Calculated properties

crystal & symmetry & method & result \\
\hline
Ir6In5B2 & P-62m & r2SCAN & nearest-neighbour Ir–B distance 2.16 Å; nearest-neighbour Ir–In distance 2.69 Å \\
MoW$_{3}$Cu$_{4}$O$_{16}$ & P1, No. 1 & r2SCAN & nearest-neighbour Mo–O distance 1.76 Å; nearest-neighbour W–O distance 1.77 Å; nearest-neighbour Cu–O distance 1.93 Å \\